Calculated properties

Task: estimate the PBEsol ΔSCF on r2SCAN+rVV10 geometries result for a surface Mg atom (bonded to 5 O, and to F of the adsorbate; 0.1 Å above the adsorbate-free surface's top heavy atom; one of 2 alike) beside intact adsorbed ClF3 on bare MgO(100) (coverage 0.71 per nm²) (remark: its lab check passed, but had no case like this; at best metastable, as a reacted form is lower).
Answer: Mg 2p3/2 binding energy shift relative to the substrate peak 0.68 eV